Simulation summary

Crystal & Symmetry & System & Theory & Remark & Energy relative to the ordered P4/mmm structure [meV atom⁻¹] \\
\hline
tetragonal Ir₃CuAl₄ & I4/mmm, no. 139 & I4/mmm-type order, 50% pairs of dissimilar atoms & HSE06 & doubtful: it includes the strain energy of another functional's geometry & 1.829 \\
orthorhombic Pd₆AlSb & Cmmm, no. 65 & - & HSE06 & doubtful: it includes the strain energy of another functional's geometry & 4.482 \\
InGaAs2 & Imma & - & OFR2 & doubtful: it includes the strain energy of another functional's geometry & -15.83 \\
rhombohedral InGaSe₂ & R-3m, no. 166 & - & PET-OMat-S (machine-learned potential) & - & -24.23 \\
orthorhombic BaMg₂LaFe & Imma, no. 74 & Imma ordering & SCAN+rVV10 & doubtful: it includes the strain energy of another functional's geometry & 46.83 \\
tetragonal Ca₃PbSe₄ & I4/mmm, no. 139 & - & HSE06 & - & -0.224 \\
Cu2PtNiAl4 & Imma & - & HSE06 & doubtful: it includes the strain energy of another functional's geometry & -8.450 \\
orthorhombic V₃MoC₄ & Imma, no. 74 & - & HISS & doubtful: it includes the strain energy of another functional's geometry & -5.232 \\
orthorhombic YHfPt₆ & Amm2, no. 38 & - & BEEF-vdW & doubtful: it includes the strain energy of another functional's geometry & 3.573 \\
orthorhombic Pb₂SeTe & Imma, no. 74 & - & r2SCAN+rVV10 & doubtful: it includes the strain energy of another functional's geometry & -15.11 \\
tetragonal Ta₃NbMo₂ & I4/mmm, no. 139 & I4/mmm-type order, 56% pairs of dissimilar atoms & rSCAN & doubtful: it includes the strain energy of another functional's geometry & 10.60 \\
rhombohedral CaSnS₂ & R-3m, no. 166 & - & r2SCANh & doubtful: it includes the strain energy of another functional's geometry & 41.69 \\